| Compound | Space group | Case | Functional | Remark | Result |
|---|---|---|---|---|---|
| ZrN | Fm-3m | randomly placed H atoms on N sites, 5.8 per 100 lattice sites, or 12% of the N sites, atoms at rest, averaged over directions | PBEsol + Kubo-Greenwood | not checked against measurements | residual resistivity ρ0 65.7 μΩ-cm; residual resistivity per unit defect concentration 11 μΩ cm per % of sites |
| InP | - | Ti at an interstitial site | r²SCAN+rVV10 | this charge state isn't settled | shortest Ti–P bond length, q = +4 2.42 Å |
| gaseous GeMe3(dmae)⁺ | - | doublet, cation of: (2-dimethylaminoethoxy)trimethylgermane | ωB97X-D3(BJ) | - | r(Ge-C) (center to ligand) 1.930 Å; distance between Ge and O 1.846 Å; distance between Ge and N 4.615 Å; smallest C–Ge–C bond angle 113 deg; widest angle at germanium between two Ge–C bonds 115 deg; smallest C–Ge–N bond angle 101 deg |
| C–O cleavage step CO(a) → C(a) + O(a) on the Ru(10-15) facet precovered by CO at a surface density of 8.9 per nm² | - | 1.35 nm² cell | rev-vdW-DF2 | this method missed its lab check on clean surfaces' barriers; the layer rearranges into a higher form than its reference, and a lower one may exist; the search may have missed a lower arrangement of the layer | reaction barrier measured from the adsorbed reactant 1.13 eV; Ea,rev (from separately adsorbed products) 0.93 eV; ETS(covered) − ETS(clean), both relative to the gas phase 0.64 eV |
| gaseous AsH2Et⁺ | - | doublet, cation of: ethylarsine | ωB97X-D3(BJ) | - | Hirshfeld atomic charge of As 0.57 e; Hirshfeld charge on each terminal H atom bonded to the central As 0.08 e; charge on the ethyl moiety from Hirshfeld population analysis 0.27 e; net Hirshfeld spin population at the As site 0.78; Hirshfeld spin population per terminal H on the central As 0.04; ethyl ligand spin population from Hirshfeld analysis 0.14 |
| anatase TiO2 supercell of 8 formula units with 1 La substituting for Ti and 1 F for O | - | lowest arrangement found, stress-free, space group P1 | PBEsol | not checked against measurements; functionals give different space groups | calculated VBM–CBM gap 2.17 eV |
| monoclinic (P21/c) HfO2 with La on 6.25% of the cation sites, Si on 3.12% of the cation sites and compensating vacancies on 1.56% of the O sites | - | stress-free, one quasi-random Hf29La2SiO63 cell | r²SCAN+rVV10 | - | Bader charge of La (average) 2.14 e; Bader charge of Hf (average) 2.72 e; Bader charge of Si (average) 3.31 e; Bader charge of O (average) -1.37 e |
| the gas-phase silylation MoO2F2 + Si2H6 → MoO2(SiH3)F + SiH3F | - | - | ωB97X-D3(BJ) | - | interatomic distance R(Si-F) of the newly created bond in the second product 1.61 Å; MBO of the newly formed Si–F bond in product 2 1.06; q_Hirshfeld(Si) in product 2 0.43 e |
| monoclinic HfO2 | - | interstitial O, charge -1, spin 1/2, about C1 symmetry, nucleus: O with 3 Hf at 2.05 to 2.10 Å, 4.44 Å from the atom with the most spin | r²SCAN on HSE06 geometries | this charge is never the stable one | ¹⁷O CQ -0.69 MHz; Voronoi atomic spin population ρ 0.021 electrons |
| In-Ga-Zn oxide (amorphous, 3:1:2 metal atomic ratio) | - | In atom (neighbours O at 2.07, 2.08 and 2.12 Å; H at 1.76 Å; nearest metal Ga at 3.28 Å; 1.76 Å from the defect) at an O vacancy holding two H (charge +2; as one H on metal and a hydroxyl; the missing O was bonded to 2 In and 1 Ga; nearest metals In at 2.1 Å, In at 2.4 Å, Ga at 2.4 Å, Ga at 3.2 Å and Zn at 3.5 Å) | r²SCAN | such values missed their lab check, which had only other elements; a learned potential made the glass | ¹¹⁵In quadrupole coupling C_Q (eQV_zz/h) -159 MHz; quadrupolar asymmetry parameter ηQ 0.87 |
| (001) MgO/BeO superlattice in the rock-salt structure | - | 2 and 1 cation planes in turn, stress-free, space group Cc | r²SCAN+rVV10 | not checked against measurements; the rock-salt cell is probably only metastable; functionals give different forms of the rock-salt cell; functionals give different space groups | ECoN(Be) 3; greatest distance of any Be atom from its ideal site 0.73 Å; greatest distance of any O atom from its ideal site 0.30 Å |
| the aqueous cleavage of the Sn-O bond of Sn(OH)3-OIn(OH)2(H2O) (a cluster model of an oxide of In, Ga, Zn or Sn, such as IGZO or ITO) by HCl | - | 3 further explicit waters, etchant at 1 mol/L, its parts already together, a path on which the metal first binds the new group | r²SCAN-D4/SMD//B3LYP-D4 | this method missed its lab check; includes the metal's uptake of water; the metal may hold too few waters; forms with a further bridge, which can be much lower, were left out | Gibbs free energy of the reactant complex relative to the separated reactants at 25 °C -125.1 kJ/mol; first transition-state free energy referenced to the reactants at infinite separation (tin–chlorine bond formation, 25 °C) -108.0 kJ/mol; Gibbs free energy change from the separated reactants to the bond-intact intermediate bearing a new non-water ligand on the metal center at 25 °C -145.2 kJ/mol; ΔG‡(TS2) with respect to the separated reactants for Sn–O bond scission at 25 °C -84.5 kJ/mol; ΔGPC relative to isolated reactants (T = 25 °C) -100.0 kJ/mol |
| monoclinic ZrO2 | P21/c | Cl atom occupying an O lattice site, charge +2, spin 1/2, on the O site with 3 Zr at a mean 2.09 Å, about C1 symmetry, nucleus: Zr with 6 O at 2.02 to 2.33 Å and 1 Cl at 2.45 Å, 2.33 Å from the atom with the most spin | r²SCAN on HSE06 geometries | this charge is never the stable one; the isotropic part lacks core polarization; in a test radical the isotropic part was over 25% off the all-electron value | ⁹¹Zr anisotropic hyperfine coupling constant b (A∥ = a + 2b) -0.96 MHz |
| TiAlN2 | I41/amd | vacancy-mediated Ni diffusion on the N sublattice, an ordered alloy | RPBE on r²SCAN geometries | the same calculation in r2SCAN missed its lab check; diffusion in real samples may be far faster | Q with thermal equilibrium vacancies (relative to N2) 5.44 eV |
| O vacancy in the vicinity of the a-SiO2/a-Al2O3 interface | - | 0.6 Å into the amorphous Al2O3 from interface 1, total charge 0, reaction: the O vacancy + H2 → 2 H on its cations | HISS | one path at one site in one model; not checked against measurements | barrier for the forward reaction 0.85 eV; reverse activation energy 2.04 eV; ΔE_rxn -1.20 eV |
| a-SiO2 with an OH site density of 4.1 sites/nm² | - | reaction W(CO)6 → W(CO)5* + CO, 1.45 nm² cell | r²SCAN+rVV10 | not checked against measurements; one patch of a glass that a learned potential made; the slab has a lower form | reaction energy before product desorption, relative to the separated reactants 0.30 eV; ΔEr for non-interacting reactants going to non-interacting products 0.41 eV; E_des of the gaseous product 0.11 eV |
| amorphous porous organosilicate (SiCOH) with a 2:3 molar ratio of methyl groups to silicon (Si27C18O45H54 structural model) | - | one HCl molecule, at one cell's lowest site, centred 3.01 Å from the nearest atom of the undisturbed glass, closest contact H to O 1.78 Å | r²SCAN+rVV10 | not checked against measurements; the glass is a bond-switching model | gas insertion energy E_ins (w.r.t. the free gas, negative for binding) -0.44 eV; ΔZPE of dissolution 0.05 eV |
| gaseous CH2NHMe⁺ | - | singlet, cation of: methylaminomethyl radical | ωB97X-D3(BJ) | - | carbon–hydrogen bond length 1.088 Å; shortest carbon–nitrogen bond length 1.270 Å; max. C-N bond distance 1.471 Å; nitrogen–hydrogen bond length 1.019 Å |
| gas-phase dissociative electron attachment e⁻ + NbEtF4 → NbF4 + C2H5⁻ | - | - | B2GP-PLYP-D3(BJ)//ωB97X-D3(BJ) | not checked against measurements | minimum energy thermochemically required for the reaction at 0 K 2.58 eV |
| Ir(111), with a quarter layer of O in fcc hollows (2×2) | - | C atom (in CH3Cl2Si; bonded to 3 H and Si) of reacted SiMeCl3 (split into CH3Cl2Si (on Ir and O) and Cl (on Ir)), coverage 0.98 per nm² | r²SCAN+rVV10 | other products may be lower | length of the C–H bond 1.09 Å; length of the C–Si bond 1.84 Å; vertical position with respect to the top non-H surface atom prior to adsorption 2.6 Å |
| In-Ga-Zn oxide (amorphous, 1:1:4 metal atomic ratio) | - | In atom (bonded to 5 O; to 6 O without the defect; 2.69 Å from the defect) at interstitial H (charge -1; as a hydroxyl; nearest metals Zn at 2.2 Å, Zn at 2.7 Å, In at 2.7 Å, Zn at 2.7 Å and Zn at 2.8 Å) | HSE06 on r²SCAN geometries | such values missed their lab check, which had only other elements; a learned potential made the glass; it may ionize in a larger cell; metals trap two of the electrons, and in HSE06 such forms are almost never as stable as charge +1; the sign means little, as η is near 1 | ¹¹⁵In quadrupole coupling C_Q (eQV_zz/h) 159 MHz |
| ZnInGaO4 | R3m | Ba atom occupying an In lattice site | HSE06 | not checked against measurements | E_ZPL (electron capture, initial charge 0) 2.72 eV; structural relaxation energy after a defect of charge 0 captures an electron 0.86 eV; mean phonon energy ħω for electron capture at q = 0 44 meV; S (Huang–Rhys, lower bound) for e⁻ capture at q = 0 19.6; classical NMP barrier (e⁻ capture, initial charge state 0) 1.01 eV; free-to-bound emission peak (radiative electron capture, initial q = 0) 1.86 eV |
| α-Al2O3 | R-3c | pair made of a Zn atom occupying an Al lattice site and a C atom occupying an Al lattice site, charge 0, C1 symmetry, local vibrational mode: the highest of 3 | r²SCAN | - | fraction of the mode's kinetic energy localized on the defect's C atom 0.74; modal KE fraction (O neighbour, 1.27 Å from defect C) 0.19; modal KE fraction (O neighbour, 1.30 Å from defect C) 0.04; angle between the c axis and the displacement of the defect C atom 87 deg |
| beta-Si3N4 | - | N-on-Si antisite defect, charge -2, spin 1/2, about C1 symmetry | HSE06 | - | sum of N atomic spin populations 0.93 electrons; sum of Si atomic spin populations 0.07 electrons |
| Cu2O(100) model of the Cu native oxide, with 5.6 bridging OH sites per nm² | - | tetrakis(dimethylamido)hafnium adsorbed on a full inhibitor layer of acetylacetone (enol) (bound by Hacac + OH* → C5H7O2* + H2O; 2.8 per nm²), 1.43 nm² cell | r²SCAN+rVV10 | not checked against measurements | E_ads of the molecule (negative = bound) -0.62 eV |
| 4H-SiC | - | pair made of a N atom occupying a C lattice site and a B atom occupying a C lattice site, 4H polytype, charge +1, spin 1/2, on the hexagonal site of C and the quasi-cubic site of C, about C1 symmetry, nucleus: Si with 3 C at 1.87 to 1.91 Å and 1 B at 1.98 Å, 1.98 Å from the atom with the most spin | PBEsol on HSE06 geometries | - | Voronoi atomic spin population ρ 0.039 electrons |
| one Ir atom adsorbed on 2% biaxially tensile-strained free-standing pristine monolayer 1H-WSe2 | - | where it lands | r²SCAN+rVV10 | - | net Bader charge of Ir -0.11 e; Hirshfeld magnetic moment of Ir 0.64 Bohr magnetons; spin moment of the whole cell (N↑ − N↓) 1 Bohr magnetons; nearest-neighbor Ir–Se distance 2.35 Å; nearest-neighbor Ir–W distance 2.66 Å |
| Si | - | Mo on a lattice site, neutral, 2 unpaired electrons | r²SCAN + T-matrix | not checked against measurements; leaves out scattering by the defect's spin or reorientation | resonance frequency for phonon scattering 2.5 THz |
| clean AlN(0001)-(2×2) surface with Al adatoms | - | reaction H2O(g) → OH* + H* (dissociative adsorption; OH goes to the Al rest atom and H to the Al adatom) at an adatom and the nearest rest atom (bare Al and bare Al), 1.00 nm² cell | r²SCAN+rVV10 | - | TS bond length of the new O-Al bond 1.80 Å; TS bond length of the new H-Al bond 1.98 Å; TS bond length of the scissile O-H bond 1.35 Å; TS imaginary frequency (lower bound) 1208 cm-1 |
| MoH2Cp2 adsorbed on Mo(110) precovered with 11.4 O per nm² | - | 1.75 nm² cell | rev-vdW-DF2 | the layer has a lower arrangement that the search missed | net QTAIM charge on the adsorbate -0.68 e; work function change upon adsorption, ΔΦ -1.01 eV; highest-frequency harmonic mode of the adsorbate 3208 cm-1 |
| reaction RuI* → Ru* + I* on Ru/Si-terminated CsCl-type RuSi(110) | - | - | optB88-vdW//rev-vdW-DF2 | this method puts whole depositions too far uphill | reaction energy relative to isolated adsorbed species, without coadsorbate interactions 0.38 eV |
| dissociation of adsorbed H2 to 2 adsorbed H atoms on the Si termination of tetragonal WSi2(112) | - | - | harmonic transition-state theory on rev-vdW-DF2 | this method missed its lab check on barriers | log10(k1/s⁻¹), forward step, T = 200 °C 3.4; log10(k1/s⁻¹), forward step, T = 300 °C 4.4; log10(k1/s⁻¹), forward step, T = 400 °C 5.1; log10(k_rev/s⁻¹) at 300 °C, per site at unit coverages -1.4; log10 of the reaction probability per gas-surface collision at 300 °C -6.8 |